First-principles data

* amorphous Ga-Zn oxide (Ga:Zn = 5:1), Ga atom (with a share of the trapped electrons; neighbours O at 1.84, 1.91 and 1.95 Å; nearest metal Ga at 2.39 Å; 2.47 Å from the defect) at interstitial H (charge -1; as a hydroxyl; nearest metals Ga at 2.3 Å, Ga at 2.5 Å, Ga at 2.6 Å, Zn at 2.7 Å and Ga at 2.9 Å): HSE06 on r²SCAN geometries (remark: such values missed their lab check; a learned potential made the glass; metals trap two of the electrons) quadrupole coupling C_Q of ⁷¹Ga -32.9 MHz, field-gradient asymmetry η 0.69
* amorphous 2:3:1 indium-gallium-zinc oxide, Ga atom (bonded to 5 O at 1.91 to 1.95 Å), quenched sample no. 5, free of defects: LAK on r²SCAN geometries (remark: such values missed their lab check; a learned potential made the glass) quadrupole coupling C_Q of ⁷¹Ga 11.2 MHz